{"compound": "IrNb₄Ti₄(110) surface", "space_group": "I4/mmm, tetragonal", "system": "13.6 Å thick film", "method": "HSEsol", "calculated bandgap [eV]": 0.00}
{"compound": "cubic BaZrO3", "space_group": "Pm-3m", "system": "Rh substituting for Zr, 1 in 7", "experiment": "undoped BaZrO3 (cubic perovskite, Pm-3m): band gap = 5.3 eV", "method": "GAM", "calculated maximum gap around the Fermi energy [eV]": 1.841, "calculated occupied-unoccupied gap [eV]": 0.000}
{"compound": "GaO", "system": "thin film exposing the (110) face, thickness: approx. 9 Å", "method": "r2SCAN", "WF [eV]": 5.28}
{"compound": "Bi₂Sc₆Zn(101̄0) surface", "space_group": "P6̄2m, hexagonal", "system": "13.5 Å thick film", "method": "BEEF-vdW", "N(E) within ~0.2 eV of EF [states/eV per atom]": 1.582}
{"compound": "OSc₂(100) surface", "space_group": "I4₁/amd, tetragonal", "system": "10.9 Å thick film", "method": "HSE12s", "WF [eV]": 2.61}
{"compound": "GeSSe₅Sn₂", "space_group": "P3m1, trigonal", "system": "silicon incorporated on the tin sublattice (site 1 of 2), 1 out of 8", "method": "r2SCAN+D3(BJ)", "lattice parameter along the a axis [angstrom]": 3.699, "c lattice constant [angstrom]": 18.48, "average distance from the impurity site to the 6 nearest atoms [angstrom]": 2.505, "per-atom volume change ΔV/V0 [%]": -1.558}
{"compound": "ordered CaAuP₀.₅Sb₀.₅(112̄0) surface", "space_group": "P3m1, trigonal", "system": "8.9 Å thick film", "method": "PBEsol", "calculated minimum direct band gap [eV]": 0.704}
{"compound": "Ir₄Mn(001) surface", "space_group": "I4/m, tetragonal", "system": "7.6 Å thick film", "method": "rev-vdW-DF2", "remark": "not the ground state", "WF [eV]": 5.45}
{"compound": "zinc-blende BP", "system": "bismuth incorporated on the phosphorus sublattice, 1 out of 27", "experiment": "undoped BP (adamantine, F-43m): band gap = 2.0 eV (300 K)", "method": "GFN1-xTB (tight binding)", "calculated maximum gap around the Fermi energy [eV]": 1.923, "calculated occupied-unoccupied gap [eV]": 1.923}
{"compound": "Nb₄RhTi₄", "space_group": "I4/mmm, tetragonal", "method": "PBEsol", "remark": "without LO-TO splitting", "maximum zone-center phonon frequency (no LO-TO splitting) [cm-1]": 256}
{"compound": "CaO₄Ru", "space_group": "I4₁, tetragonal", "system": "neutral calcium vacancy, pure-element reservoirs, 24-atom supercell", "method": "MACE-MPA-0 (machine-learned potential)", "formation energy [eV]": 6.47}
{"compound": "TaNb14Mo", "space_group": "P4/mmm", "system": "neutral Nb vacancy (site 2 of 5), 32-atom cell", "method": "PBEsol", "N(E) within ~0.4 eV of EF [states/eV per atom]": 1.237}
{"compound": "N₄Sc₅", "space_group": "R3̄m, rhombohedral", "system": "neutral scandium vacancy (site 3 of 3), 36-atom simulation cell, N-rich chemical potentials", "method": "PBEsol", "formation energy [eV]": 2.42}
{"compound": "PdRu₃Ti₈", "space_group": "P4/mmm, tetragonal", "system": "neutral titanium-on-ruthenium antisite (site 2 of 2), 48 atoms per supercell", "method": "PBEsol", "N(E) within ~0.4 eV of EF [states/eV per atom]": 0.950}
{"compound": "BaFO₂", "space_group": "R3m, rhombohedral", "system": "neutral oxygen vacancy (5-fold site), 32 atoms per supercell", "method": "PBEsol", "N(E) within ~0.4 eV of EF [states/eV per atom]": 0.869}
{"compound": "Co₂Ni₅Pd₂", "system": "thin film exposing the (100) face, roughly 10 angstroms thick, using the ordered phase's crystallographic axes, outermost cobalt atoms replaced by platinum", "method": "r2SCAN", "magnetic moment per atom [μ_B/atom]": 0.77}
{"compound": "AsSc₂Te", "space_group": "R3̄m, rhombohedral", "system": "bromine incorporated on the tellurium sublattice, 1 out of 7", "method": "HSE06", "remark": "doubtful: it includes the strain energy of another functional's geometry", "ΔE_sub [eV]": 0.47}
{"compound": "CuNiPt₇", "space_group": "Imm2, orthorhombic", "method": "PBEsol+DMFT", "largest long-lived d-shell local moment in the paramagnetic state [Bohr magnetons]": 0.438, "highest instantaneous on-site magnetic moment of the d electrons [Bohr magnetons]": 1.065, "quasiparticle mass enhancement": 1.235}
{"compound": "AgRb₂S₄Ta(010) surface", "space_group": "Fddd, orthorhombic", "system": "10.1 Å thick film", "method": "r2SCAN", "E_surf [J m⁻²]": 0.25}
{"compound": "ordered PbSnS₁.₅Se₀.₅", "space_group": "P4mm, tetragonal", "system": "neutral sulfur-on-selenium antisite, 32 atoms per supercell", "method": "HISS", "calculated occupied-unoccupied gap [eV]": 0.908}
{"compound": "Au₃CuLi₁₆", "space_group": "I4/m, tetragonal", "method": "r2SCAN+SOC", "N(E) within ~0.4 eV of EF [states/eV per atom]": 0.327, "E_mix (ref. AuLi₄ and CuLi₄, both I4/m) [meV per atom]": 0.285}
{"compound": "Ba2CdAsBi", "space_group": "Cmc21", "system": "(110) surface, 13.7 Å film", "method": "r2SCAN", "valence band maximum below the vacuum level [eV]": 2.62}
{"compound": "NiOTe", "space_group": "P4/nmm, tetragonal", "system": "nitrogen incorporated on the oxygen sublattice, 25% N doping", "method": "HISS", "remark": "doubtful: this method may have relaxed the cell to another structure than the given one", "N(E) within ~0.4 eV of EF [states/eV per atom]": 0.259}
{"compound": "NiHfAs2", "space_group": "P4/nmm", "method": "PET-OMat-S (machine-learned potential)", "bulk modulus [GPa]": 130}